Computed values

alpha-titanium, diffusion of the Pt_Ti-V_Ti complex, path: the lowest for long-range travel within one plane by DFT (PBEsol) (remark: a rival form or path lies close; this method missed its lab check) -> activation energy for migration under hydrostatic strain, volume change -1.5% 0.924 eV, activation energy for migration under hydrostatic strain, volume change +1.5% 0.908 eV, migration energy at -2% biaxial strain in the (001) plane 0.944 eV, migration energy at +2% biaxial strain in the (001) plane 0.848 eV, diffusion barrier for the most favourable orientation under uniaxial [100] loading, strain -1% 0.895 eV, diffusion barrier for the most favourable orientation under uniaxial [100] loading, strain +1% 0.930 eV